Formula & Symmetry & Functional & Result \\
\hline
Ag2HgSiTe3Se & Cm & HSE06 & calculated smallest direct band-gap energy E$_g$,dir 0.93 eV \\
Hg$_{10}$GeTcSe$_4$S$_8$ & Pc, no. 7 & r²SCAN+rVV10 & formation energy -0.1 eV per atom \\
Be$_3$Ge$_2$SiAs$_6$ & Pna2$_1$, no. 33 & r²SCAN+rVV10 & formation energy -0.2 eV per atom \\
Sr$_3$BiCuTi$_3$O$_{12}$ & Cc, no. 9 & r2SCAN & formation energy -2.8 eV per atom \\